Calculated properties

According to r2SCAN meta-GGA, substitutional Ag on the Pt site in tetragonal platinum(II) sulfide (1 out of 16) has an a of 3.510 Å, a cell parameter along the c axis of 6.137 Å, a mean distance between the dopant and its 4 nearest neighbours of 2.445 Å and a ΔV/V (per-atom volumes) of 1.216 %.
At the r2SCAN+D3(BJ)-ATM level, tetragonal ZrRuPdGa (space group I-4m2) shows a V/N of 15.7 Å³/atom.
At the MACE-MPA-0 (machine-learned potential) level, a neutral Se-site vacancy in tetragonal Pt2SSe (space group P-4m2) (32-atom simulation cell, with respect to the elemental phases) shows an E_form of 3.39 eV.
At the PBEsol+DMFT level, a neutral Ti-site vacancy in tetragonal Ti2NbMn3 (space group P4/mmm) (calculated in a cell of 24 atoms) shows a largest local d moment surviving at long times in the paramagnet of 1.890 μB and a largest instantaneous d-shell magnetic moment of 2.659 μB.